With r2SCAN+U, we obtain for a (010)-oriented Fe10O11 surface (space group #2) (terminated by half a plane of O, with Fe and O beneath) a m_loc of the uppermost Fe sites of 3.20 Bohr magnetons. Calculations on the (110) surface of Ca2GeO4 (space group Pnma) (ending in GeO over 2 O and O, from the bulk band edges) with DFT-HSE06 yield a CBM depth below vacuum of 1.97 eV. With DFT-r2SCAN, we obtain for a neutral vacant copper site in stannite Cu2HgSe4Sn (copper-rich environment) a formation energy of 0.46 eV. With r2SCAN with HSE06 band edges, we obtain for holmium on the calcium site in B2CaO6Si (space group #148) a photoluminescence linewidth at room temperature for recombination of a valence-band hole with the defect in charge state 0 of 1.09 eV. Calculations on a (210)-oriented Cs3F7Ni surface (space group #127) (Cs-terminated, with CsF (out of CsNiF), F and 2 F beneath, from the bulk band edges) with r2SCAN+U yield an E_vac − E_VBM of 5.91 eV. Calculations on phosphorus on the silicon site in CdCu2S2SiTe2 (space group #42) with DFT-HSE06 (remark: further charges may be stable) yield a (+1/-1) thermodynamic transition level above the valence band edge of 0.81 eV and a (+1/-1) thermodynamic transition level below the conduction band edge of 0.36 eV. Calculations on a (001)-oriented Ga2S3TeZn surface (space group #1) (terminated by half a plane of Ga, with 2 S beneath, from the bulk band edges) with DFT-HSE06 yield a CBM depth below vacuum of 4.21 eV. Calculations on a (001)-oriented AgCuS surface (space group #62) (Cu-terminated, with Ag beneath, from the bulk band edges) with DFT-r2SCAN yield an E_vac − E_VBM of 4.73 eV.